compound; method; remark; result
Mo5Ge3 (110) on an Au (111) substrate; r²SCAN+rVV10; -; "work of interfacial separation 2.95 J/m2; shortest interfacial contact distance 2.70 angstrom; work function difference (Mo5Ge3 minus Au) -0.762 eV"
P63/mcm Ti5Si3(0001) on P63/mmc Ru(0001); r²SCAN+rVV10; -; "work of interfacial separation 5.09 J/m2; shortest interfacial contact distance 2.43 angstrom; work function difference (Ti5Si3 minus Ru) -0.703 eV"
Os (0001) on a PrAlO3 (10-11) substrate, lattice match 2; r²SCAN+rVV10; this method failed a lab check: work of separation; work of interfacial separation 1.10 J/m2
Pt2Si (101) on a ZnWO4 (010) substrate; r²SCAN+rVV10; this method failed a lab check: work of separation; work of interfacial separation 0.716 J/m2
Ta2C (01−11) (anti-CdI2 structure) covered by Bi (0001); r²SCAN+rVV10; -; "work of separation (WoS) 1.33 J/m2; effective work of adhesion min(W_sep, 2γ_metal) 0.622 J/m2; contact angle (CA) 0 degrees; film–substrate separation 2.40 angstrom"
Pt (111) on a tetragonal GeO2 (100) substrate; r²SCAN+rVV10; this method failed a lab check: work of separation; work of interfacial separation 0.740 J/m2
Pna21 ZnGeN2(010) on P63mc AlN(11-20); r²SCAN+rVV10; -; "work of interfacial separation 4.80 J/m2; shortest interfacial contact distance 1.85 angstrom; interface dipole Δ 0.850 eV"
YGe (001) on a Cu (111) substrate, lattice match 2; r²SCAN+rVV10; -; "work of interfacial separation 2.21 J/m2; shortest interfacial contact distance 2.40 angstrom; work function difference (YGe minus Cu) -1.62 eV"